Simulation summary

| Crystal | Case | Theory | Remark | Result |
|---|---|---|---|---|
| WO3 in non-crystalline form | one H2 molecule | PBE0-D3(BJ) on r2SCAN+rVV10 geometries | not checked against measurements; a learned potential made the glass; its cells are open ones, with large voids; in some cells a lower path may be missing, or a structure isn't fully relaxed, or the top is approximate, as no saddle converged | median percolation barrier for diffusion through 3 glass cells, each measured from its deepest site 0.07 eV |
| HfAl2O5 in non-crystalline form | one Kr atom, at one cell's bottleneck, in a ring of 4 Al, 1 Hf and 5 O atoms, centred 1 Å from the nearest atom of the undisturbed glass, closest contact Kr to O 2.55 Å | r2SCAN on r2SCAN+rVV10 geometries | not checked against measurements; a learned potential made the glass; bonds of the glass change; one of the path's saddles is unconfirmed, so the barrier may be too low; a lower path may be missing; counted from a lower form of the glass | diffusion activation energy E_D (maximum along the most favourable pathway through the glass, measured from the most stable site) 4.04 eV |